Simulation summary

Task: estimate the optB88-vdW result for ScHfTi2Sb2 [I4mm].
Answer: volume 20.8 Å³ per atom

Q: What does vdW-DF-cx give for MgZn2F6 [P-31m]?
A: The elastic Debye temperature is 451.0 K.